First-principles data

When an O interstitial defect in CaF2 in No. 225 is calculated with DD-RSH-CAM, the nearest-neighbor O-F distance (charge state +2) is 1.34 Å, the nearest-neighbor O-F distance (charge state +1) is 1.34 Å and the nearest-neighbor O-F distance (charge state 0) is 2.35 Å.